{"formula": "C12H9BrO", "sg": "Cc", "xc": "r2SCAN+rVV10", "Br 4p PDOS per atom integrated over occupied states": 5.0, "bromine 4p band centre (filled states only, valence band top at zero) [eV]": -2.44}
{"formula": "Ba4AgTi3O12", "sg": "Im-3m", "xc": "r2SCAN", "Vzz(Ag) [×10²¹ V/m²]": 0.00, "Vzz(Ba) [×10²¹ V/m²]": 2.66, "Ba quadrupolar asymmetry parameter ηQ": 0.00, "Ba quadrupolar coupling constant CQ (absolute value) [MHz]": 15.2, "highest nuclear quadrupole resonance frequency of barium [MHz]": 7.60, "Vzz(Ti) [×10²¹ V/m²]": -0.28}
{"formula": "Cu2FeGaO4", "sg": "P-3m1", "xc": "r2SCAN+U", "Ga 4p PDOS per atom integrated over occupied states": 0.8, "gallium 4p band centre (filled states only, valence band top at zero) [eV]": -5.58, "O 2p PDOS per atom integrated over occupied states": 5.1, "oxygen 2p band centre (filled states only, valence band top at zero) [eV]": -4.74}
{"formula": "Mo2RuB2", "sg": "Pnnm", "xc": "r2SCAN", "absorptive part of the interband relative permittivity at 3 eV": 19, "absorptive part of the interband relative permittivity at 5 eV": 13}
{"formula": "HfTi2Ga2", "sg": "P4/mbm", "xc": "r2SCAN", "formation energy from the elements [eV per atom]": -0.48}
{"formula": "PtGa", "sg": "P213", "xc": "r2SCAN", "Fermi-level DOS projected onto Pt 5d orbitals (per eV per Pt atom)": 0.18, "Fermi-level DOS projected onto Ga 4s orbitals (per eV per Ga atom)": 0.043, "Fermi-level DOS projected onto Ga 4p orbitals (per eV per Ga atom)": 0.17}
{"formula": "ε-AuSn2", "xc": "r2SCAN", "Fermi-level DOS projected onto Au 5d orbitals (per eV per Au atom)": 0.063, "Fermi-level DOS projected onto Sn 5s orbitals (per eV per Sn atom)": 0.051, "Fermi-level DOS projected onto Sn 5p orbitals (per eV per Sn atom)": 0.37}
{"formula": "SnIrS3", "sg": "P21/m", "xc": "HSE06", "theoretical band gap including spin-orbit coupling [eV]": 0.00}
{"formula": "Rb3La2DySe6", "sg": "C2/m", "xc": "r2SCAN+rVV10", "closest Dy–Se contact distance [angstrom]": 2.90, "closest La–Se contact distance [angstrom]": 3.02, "closest Rb–Se contact distance [angstrom]": 3.41}
{"formula": "MgHfCoRh", "sg": "F-43m", "xc": "r2SCAN", "colour parameter L*": 77, "redness (a*)": 0.00, "b* coordinate in CIELAB colour space": 10, "chroma C*": 10}
{"formula": "RbCrGe2Cl8", "sg": "P-3", "xc": "r2SCAN+U+rVV10 shifted to the HSE06 gap", "E_onset (direct absorption, α = 1/μm) [eV]": 3.29, "theoretical excess of the optical onset over the energy gap [eV]": 0.16, "E_onset (direct absorption, α = 10/μm) [eV]": 4.31, "coefficient of direct absorption for 589 nm light [per μm]": 0.00, "ideal solar cell efficiency η (thickness L = 0.5 μm, direct absorption) [%]": 1.8}
{"formula": "Hf3PtAu2Zn3", "sg": "P-62m", "xc": "r2SCAN", "intensity reflection coefficient at 450 nm [%]": 53, "intensity reflection coefficient at 550 nm [%]": 55, "intensity reflection coefficient at 633 nm [%]": 53, "intensity reflection coefficient at 650 nm [%]": 53}
{"formula": "Cs2Ti(IO3)6", "sg": "R-3", "xc": "r2SCAN", "convex hull distance ΔE_hull [meV atom⁻¹]": 0.0, "cohesive energy per atom [eV per atom]": 3.30, "calculated density [g/cm³]": 4.88, "formation enthalpy with spin-orbit coupling [eV per atom]": -0.888}
{"formula": "BaAu3Ga", "sg": "I4mm", "xc": "r2SCAN", "volume-normalized absorption cross section of a small nanosphere in water (400–700 nm) [μm²/μm³]": 23, "volume-normalized absorption cross section of a small nanosphere in water (700–1350 nm) [μm²/μm³]": 6.6}
{"formula": "C16H20Fe4MoN4O20", "sg": "I-42m", "xc": "r2SCAN+rVV10", "calculated density [g/cm³]": 2.32}
{"formula": "V2MnB2", "sg": "P4/mbm", "xc": "r2SCAN", "plasma frequency ωp [eV]": 3.80, "root mean square (RMS) electron velocity on the Fermi surface [×10⁵ m/s]": 3.01, "electrical resistivity times electron MFP [×10⁻¹⁶ Ω m²]": 10.9, "minimum plasma frequency [eV]": 3.69, "max. plasma freq. [eV]": 4.02, "resistivity–mean free path product along the best axis [×10⁻¹⁶ Ω m²]": 10.4}
{"formula": "Nd2Mn3Cu9P7", "sg": "P-6", "xc": "r2SCAN", "Nd 5d PDOS per atom integrated over occupied states": 2.4, "neodymium 5d band centre (filled states only, Fermi level at zero) [eV]": -3.98, "Mn 3d PDOS per atom integrated over occupied states": 5.6, "manganese 3d band centre (filled states only, Fermi level at zero) [eV]": -3.56, "Cu 3d PDOS per atom integrated over occupied states": 9.7, "copper 3d band centre (filled states only, Fermi level at zero) [eV]": -3.89}
{"formula": "C16H12N4S2", "sg": "P-1", "xc": "r2SCAN+rVV10", "splitting of the top two valence bands [eV]": 0.00}
{"formula": "Sr2Rh4PtSn3", "sg": "P-4m2", "case": "tin-119 Mössbauer spectra", "xc": "r2SCAN", "site-averaged isomer shift δIS (CaSnO3 or SnO2 reference) [mm/s]": 1.76}
{"formula": "BaP2", "sg": "P21/c", "xc": "r2SCAN+rVV10", "electron effective mass along the c axis [m0]": 0.35, "b-axis electron effective mass [m0]": 0.56, "effective mass of electrons normal to the (100) plane [m0]": 1.1}
{"formula": "La7Ir3", "sg": "P63mc", "xc": "r2SCAN", "(ρλ)_max (worst transport axis) [×10⁻¹⁶ Ω m²]": 36.1}
{"formula": "CoMnRuO6", "sg": "P42nm", "xc": "HSE06", "maximum magnitude of the atomic-sphere moment μ(Mn) [μ_B]": 2.59, "maximum magnitude of the atomic-sphere moment μ(Ru) [μ_B]": 0.53}
{"formula": "VCrFe2", "sg": "Cmm2", "xc": "r2SCAN", "avg. Bader charge (V) [e]": 0.45, "avg. Bader charge (Cr) [e]": -0.05, "avg. Bader charge (Fe) [e]": -0.20}
{"formula": "Pb3O2(OH)Cl", "sg": "Pmc21", "xc": "HSE06", "theoretical smallest direct band-gap energy Eg,dir [eV]": 3.06, "theoretical band gap including spin-orbit coupling [eV]": 2.94, "theoretical smallest same-k valence-to-conduction gap with SOC [eV]": 2.94}
{"formula": "Ti2PdC", "sg": "P63/mmc", "xc": "r2SCAN", "remark": "metallic, and in good metals electrons carry most of the heat", "bulk-to-shear modulus ratio": 2.94, "longitudinal wave velocity [km/s]": 6.24, "transverse sound velocity [km/s]": 3.02, "mean acoustic wave velocity [km/s]": 3.40, "ΘD [K]": 429, "theoretical minimum κL [W m-1 K-1]": 1.2}
{"formula": "ordered YMg0.75Cd0.25", "sg": "P4/mmm", "xc": "r2SCAN", "reflection dip wavelength λ_dip [nm]": 490, "dip reflectance [%]": 50}
{"formula": "BaY2MgO5", "sg": "Immm", "xc": "r2SCAN", "mean atomic volume [Å³ per atom]": 13.8}
{"formula": "ordered YIn0.2Al0.8", "sg": "P4/mmm", "xc": "r2SCAN", "modulus of rigidity (G) [GPa]": 33.6, "modulus of elasticity [GPa]": 86.0, "Poisson ratio": 0.28, "calculated density [g/cm³]": 4.61, "inverse volume compressibility [GPa]": 64.7, "elastic anisotropy (universal index)": 4.3}
{"formula": "CuNb2S4", "sg": "P3m1", "xc": "r2SCAN+rVV10", "absorptive part of the interband relative permittivity at 0.5 eV": 1.2, "absorptive part of the interband relative permittivity at 0.75 eV": 2.3, "absorptive part of the interband relative permittivity at 1 eV": 6.1, "absorptive part of the interband relative permittivity at 1.25 eV": 1.7, "absorptive part of the interband relative permittivity at 1.5 eV": 0.72, "absorptive part of the interband relative permittivity at 2 eV": 7.2}
{"formula": "K3PbMg2Cl9", "sg": "P-3m1", "xc": "r2SCAN+rVV10", "closest Mg–Cl contact distance [angstrom]": 2.44, "closest Pb–Cl contact distance [angstrom]": 2.81, "closest K–Cl contact distance [angstrom]": 3.32}
{"formula": "La2InSbO7", "sg": "Imma", "xc": "r2SCAN", "modulus of rigidity (G) [GPa]": 78.7, "modulus of elasticity [GPa]": 203, "Poisson ratio": 0.29, "calculated density [g/cm³]": 6.68, "inverse volume compressibility [GPa]": 164, "elastic anisotropy (universal index)": 0.04}
{"formula": "BaSr2MnCl8", "sg": "P2/m", "xc": "r2SCAN+U+rVV10", "convex hull distance ΔE_hull [meV atom⁻¹]": 98, "calculated density [g/cm³]": 3.00}